First-principles data

compound  space group  case  functional  remark  result  experimental value
3C-SiC  F-43m  (110) surface, 4.6 Å film, hydrogen-capped  PBE0@PBE  -  calculated Eg 4.4 eV  bulk SiC (β, sphalerite, F-43m): band gap 2.3 eV (298 K)
Ca2Au2Pb(100) surface  P4/mbm, #127  11.7 Å thick  PBE  doubtful: it includes the strain energy of another functional's geometry  specific surface energy 0.7 J/m^2  -
ordered GeS0.25Se0.25Te0.5  Pm, #6  sheet, 1 monolayer  LDA  doubtful  CBM effective mass 0.17 m0  -
WMo2S3Se3  Cm, #8  sheet, 1 monolayer  r²SCAN+D3(BJ)  -  direction-averaged hole mass mh (harmonic mean) 0.531 m0  -
Co2Ni2PtCuAl6  Pmm2, #25  -  PET-OMat-S (machine-learned potential)  -  volume 13 A^3/atom  -
ordered In0.5Ga0.25Al0.25N  Pm, #6  -  PBE  -  cell parameter a 5.414 Å; length of lattice vector b 3.355 Å; c lattice constant 5.917 Å  -
GeSiO4  I41md  (110) surface, 8.6 Å film  HSE06@PBE  -  EA 5.1 eV  -
ordered ZnS0.5Se0.5(010) surface  Cm, #8  9.7 Å thick  LDA  -  valence band maximum below the vacuum level 6.0 eV  -
Li4CaMgSi2  R3m, #160  neutral Mg vacancy, 32 atoms/cell  PBE+D3(BJ)  -  mean density of states in a window of roughly ±0.4 eV centred on EF 0.267 states/eV per atom  -
double perovskite Cs2AgInF6  -  -  HSE06@PBE  -  calculated minimum direct band gap 4.050 eV  -
NbMoAs2  P21/m, #11  -  PET-MAD-S 1.6 (machine-learned potential)  without LO-TO splitting  maximum zone-center phonon frequency (no LO-TO splitting) 276 cm^-1  -
FeCoP(001) surface  Pnma, #62  12.9 Å thick  PBEsol  -  specific surface energy 2.4 J/m^2  -
ordered Al0.375Ga0.625Te0.25Se0.25S0.5  P1, #1  -  PBEsol  -  average distance between Ga and its 4 nearest neighbours 2.476 Å  -
GeBi2Sb2Te7  P3m1  Sn substituting for Sb (site 2 of 2), 1 in 6  rev-vdW-DF2  -  substitution energy E_sub -0.1 eV  -
InAlO3  R32, #155  -  PBEsol  -  bulk modulus B0 201 GPa  -
TiV4Si3(101) surface  I4/mcm, #140  10.6 Å thick  LDA  doubtful: it includes the strain energy of another functional's geometry  specific surface energy 2.4 J/m^2  -
MoCo  P4/mmm, #123  -  r2SCAN  -  mean Fermi speed 6.101 10⁵ m/s  -
ordered CdSe0.1S0.1Te0.8  Pm, #6  -  PBE+D4  -  CBM effective mass 0.06 m0  -
InGa2As3  P3m1, #156  neutral Ga-on-As antisite defect (site 3 of 6), 36 atoms/cell  HSE03  doubtful: the moment doesn't fit the electron count, so bands are partly filled on this k-mesh  calculated occupied-unoccupied gap 0.000 eV; total spin magnetic moment of the cell 1 Bohr magnetons; maximum site-projected spin moment 0.136 Bohr magnetons  -
ordered In0.4Al0.6Sb(11-20) surface  R3m, #160  4.5 Å thick  PBEsol  -  average nearest-neighbor distance 2.658 Å; slab thickness between the outermost nuclei 3.056 Å; shortest interatomic distance 2.617 Å  -
TiVC2  R-3m, #166  -  r2SCAN  -  mean density of states in a window of roughly ±0.4 eV centred on EF 0.383 states/eV per atom  -
beta-cristobalite SiO2  I-42d  neutral Si vacancy, under +1% of biaxial strain in the (001) plane, 24-atom cell  MS2  -  calculated maximum bandgap in the neighbourhood of the Fermi energy 3.848 eV; calculated occupied-unoccupied gap 1.509 eV  undoped SiO2 (amorphous, fused silica): band gap 8.9 eV
W2MoS3Se3  Cm  -  PBE+D3(BJ)  -  volume 19 A^3/atom  -
ScInO3  R-3  -  r²SCAN+rVV10  -  direction-averaged hole mass mh (harmonic mean) 1.838 m0  -